* formation of SiH3SiH2* and H* from Si2H6* on the Co/Si-terminated CoSi(100) slab with CH2CHCH2 preadsorbed at a surface density of 3.4 nm⁻², lateral cell area: 1.17 nm²: harmonic transition-state theory on rev-vdW-DF2 (remark: this method missed its lab check on clean surfaces' barriers; the layer rearranges into a higher form than its reference, and a lower one may exist) log10 of the reverse rate constant in s⁻¹ at 300 °C, per site at unit coverages 12.8, log₁₀ of the reaction probability per gas-surface collision at 300 °C, without blocking by the layer 0.0
* splitting of Ni(PF3)2* into Ni(PF3)* and PF3* on the Ni2Al3(10-11) surface with aluminum as the outermost layer: harmonic transition-state theory on optB88-vdW//rev-vdW-DF2 (remark: the same calculation in rev-vdW-DF2 missed its lab check on barriers; an adsorbate has partly split) log10 of the reverse rate constant in s⁻¹ at 300 °C, per site at unit coverages -1.5